Calculated properties

[rev-vdW-DF2 with HSE06 band edges] wurtzite CdSe in P63mc, Mn on Cd's site, with the pure elements as reservoirs (remark: not checked against measurements): formation energy with Fermi level in mid gap = 0.22 eV, most stable charge with Fermi level in mid gap = 0.00 e
[r2SCAN+rVV10] otherwise unpassivated GaN(11-20) surface, reaction N2H4(g) + C2H5* → N2H3* + C2H6(g) (exchange with a surface group; the molecule's H atom bonds to the surface group's C atom, and the rest of the molecule stays on the surface) at a surface Ga atom, a neighbouring N bears H, 1.14 nm² cell (remark: not checked against measurements): adsorption energy before reaction (negative if bound) = -2.12 eV, reaction energy (from the separated reactants to the separated products) = -0.60 eV, reaction energy (from the separated reactants to the separated products, at the best site found) = -1.28 eV, reaction energy (from the separated reactants to the adsorbed products, before desorption) = -1.01 eV, desorption energy of the gaseous product = 0.41 eV
[RPBE on rescaled r2SCAN geometries] ZrSi2 (zirconium disilicide) in Cmcm, interstitial Cl (Cl_i) diffusion, at rest Cl takes a site of Si and pushes that atom out (remark: not checked against measurements; reaching this path from the most stable site may cost more): migration barrier for diffusion in three dimensions (without zero-point energy) = 2.30 eV, migration barrier for diffusion in three dimensions (with zero-point energy from r2SCAN) = 2.31 eV
[ωB97M-V/SMD//B3LYP-D4 with no outer waters] aqueous [Bi(C6H4O2)2]⁻, distorted seesaw, singlet, ligand bound by 4 phenolic O; ligand, in any protonation state: catecholate: intrinsic atomic orbital charge on Bi = 1.69 e, mean intrinsic atomic orbital charge per catecholate ligand = -1.34 e
[r2SCAN] freestanding 1L h-BN, one impact of a neutral 50 eV Ar atom, incident along the normal, aimed at a point 0.1 Å from the highest B atom, on a line that passes 0.10 Å from B at the top and 1.38 Å from N at the top, slab at 0 K, at the moment of the greatest force on the projectile (remark: not checked against measurements; one trajectory, not a mean): potential energy (relative to the slab at rest and the projectile far away) = 21.88 eV
[r2SCAN-D4/SMD//B3LYP-D4 with no outer waters] aqueous complexation equilibrium Cu(H2O)4⁺ + C10H8N2 = Cu(C10H8N2)(H2O)2⁺ + 2 H2O, ligand, in any protonation state: 2,2′-bipyridine (remark: the same calculation in ωB97M-V/SMD missed its lab check; the method's mean absolute error on like measurements is 10.1 log units): log10 of the binding constant at 25 °C = 14.8
[RPBE ΔSCF on r2SCAN+rVV10 geometries] bare TiN(100), surface Ti atom (bonded to 5 N, and to Cl of the adsorbate; 0.1 Å above the adsorbate-free surface's top heavy atom; one of 2 alike) beside the adsorbed product of the step TiCl3* → TiCl2* + Cl* (earlier: TiCl4 dissociates at its bond to Cl), coverage 0.86 per nm² (remark: its lab check passed, but had no case like this; the product may have lower forms): core-level Ti 2p3/2 binding-energy shift (relative to the substrate's own line) = 0.50 eV
[LC-ωPBE-D3(BJ)/SMD//B3LYP-D4] Si-Ge bond breaking by F⁻(aq) in SiGe modeled as a SiH2(OH)-Ge(SiH3)3 cluster, 3 further explicit waters, etchant at 1 mol/L, associative path (remark: this method missed its lab check; no saddle was found, so a constrained structure stands in for it; in ωB97M-V/SMD it lies below a neighboring minimum, so is no barrier from that side): Gibbs energy of the second transition state relative to the separated reactants (Si-Ge breaks, 25 °C) = 35.1 kJ/mol
[harmonic transition-state theory on rev-vdW-DF2] reaction Hf(N(CH3)2)3(NH2)* → Hf(N(CH3)2)3(NH)* + H* on Hf/N-terminated HfN(100) (remark: this method missed its lab check on barriers): log10 of the forward rate constant in s⁻¹ (200 °C) = 1.6, log10 of the forward rate constant in s⁻¹ (300 °C) = 3.6, log10 of the forward rate constant in s⁻¹ (400 °C) = 5.1, log10 of the backward rate constant in s⁻¹ (300 °C, per site at unit coverages) = -2.3
[RPBE + transition-state theory with a kT/h prefactor] trivalent Si center back-bonded to two Si atoms and one O atom near the Si(001)/HfSiO4 interface, 0.6 Å into the Si from interface 2, the lower (001) face of Si against HfSiO4, total charge 0, reaction: Si-H + H2O → Si-OH + H2 (remark: one path at one site in one model; not checked against measurements): log10 of the zero-point-corrected forward rate per second (at 125 °C) = -3.7, log10 of the zero-point-corrected forward rate per second (at 400 °C) = 3.3, log10 of the zero-point-corrected reverse rate per second (at 125 °C) = -5.1, log10 of the zero-point-corrected reverse rate per second (at 400 °C) = 2.5
[harmonic transition-state theory on RPBE//rev-vdW-DF2] elementary step HCOOH* → COOH* + H* on EtCp-covered Rh(211) (1.7 EtCp nm⁻²), 1.78 nm² cell: log10 of the forward rate constant in s⁻¹ (200 °C) = 11.1, log10 of the forward rate constant in s⁻¹ (300 °C) = 11.3, log10 of the forward rate constant in s⁻¹ (400 °C) = 11.5, log10 of the backward rate constant in s⁻¹ (300 °C, per site at unit coverages) = 5.0
[r2SCAN] zincblende gallium(III) phosphide, N–Si defect pair (N_P–Si_Ga), charge -1, Cs symmetry, local vibrational mode: the 3rd highest of 8, in a phonon gap: share of the mode's kinetic energy (on the defect's Si) = 0.15, share of the mode's kinetic energy (on a nearby P, the highest in share of 3 such) = 0.10, share of the mode's kinetic energy (on a nearby P, the 2nd highest in share of 3 such) = 0.07, share of the mode's kinetic energy (on a nearby P, the 3rd highest in share of 3 such) = 0.06, share of the mode's kinetic energy (on the defect's N) = 0.06, share of the mode's kinetic energy (on a Ga 2.48 Å from the defect's Si) = 0.04